CsBa2Ti2F11 (No. 119) by r2SCAN+U shifted to the HSE06 gap -> no(589 nm) 1.51, RI at 589 nm (along c) 1.55
NiRh4CuGa2 (No. 123) by r²SCAN -> density of electronic states at εF 0.47 per eV per atom
Y4As3S (No. 139) by r²SCAN -> average volume of yttrium atoms by Bader partitioning 15.5 Å³, average volume of arsenic atoms by Bader partitioning 33.2 Å³, average volume of sulfur atoms by Bader partitioning 28.9 Å³
BaIrPd2Ga4 (No. 166) by r²SCAN -> energy width ΔE of the hyperbolic window 0.00 eV, average interband contribution to Im(ε) in the 800–2500 nm range 21
Y2In2Ga (No. 12) by r²SCAN -> volume-normalized absorption cross section of a small nanosphere in water (400–700 nm) 15 μm²/μm³, volume-normalized absorption cross section of a small nanosphere in water (700–1350 nm) 6.3 μm²/μm³
BaAu6Ge3 (No. 146) by r²SCAN -> dNN(Au–Ge) 2.47 angstrom, dNN(Ba–Ge) 3.18 angstrom
Ag6Zn3F14 (No. 143) by r²SCAN -> average Ag Bader charge 0.98 e, average Zn Bader charge 1.47 e, average F Bader charge -0.73 e
Y12Ni6Sn (Im-3) by r²SCAN -> number of interstitial electrons per formula unit 1.36
Sc3Au4 (No. 139) by r²SCAN -> volume per atom 19.2 Å^3/atom
Rh2CuGe (No. 123) by r²SCAN -> reflectivity (450 nm) 52 %, reflectivity (550 nm) 52 %, reflectivity (633 nm) 52 %, reflectivity (650 nm) 52 %
Sr2ZnTe3 (No. 62) by HSE -> calculated energy band gap 2.16 eV
La7Ta3W4O30 (No. 2) by r²SCAN -> electron density-of-states effective mass 11 m_e, effective density of states at the conduction band edge at 300 K 9.5e+20 per cm³, E_CB2 − E_CB1 0.00 eV, hole effective mass mh* 7.3 m_e, hole DOS effective mass 9.5 m_e, effective density of states in the valence band at 300 K 7.4e+20 per cm³
Li2InGaS4 (No. 82) by r2SCAN with spin–orbit coupling -> split-off energy Δso 0.081 eV, valence-band spin splitting 0.00 meV, SOC-induced conduction-band spin splitting 0.00 meV
BaRhBiSb (No. 63) by r2SCAN+rVV10 -> bare Drude plasma energy 3.66 eV, lowest unscreened intraband plasma energy over electric-field directions 2.74 eV, lowest volume plasmon energy Ep 11.77 eV, solar energy absorption of an opaque layer 48 %, light transmittance τv of a 10 nm layer 31 %, energy width ΔE of the hyperbolic window 0.00 eV
Ba2MgZn4Al3 (P-4m2) by r²SCAN -> volume per atom 23.3 Å^3/atom
MoSi (No. 198) by r²SCAN -> imaginary part of the interband dielectric function at 3 eV 18, imaginary part of the interband dielectric function at 5 eV 9.7